Computed values

Task: estimate the r²SCAN+D3(BJ)-ATM result for CuHfPdY (#216).
Answer: cell volume per atom 19 A^3/atom

Q: What does r²SCAN give for CN2Sn (#194)?
A: The cell volume per atom is 16 A^3/atom.